GGA-PBE predicts that NbTa2HfO8 (Imm2, orthorhombic) has a volume per atom of 12 A^3/atom.
Stillinger-Weber (force field) predicts that Hg3CdSeTe3 (Cm, monoclinic) has a volume per atom of 32 A^3/atom.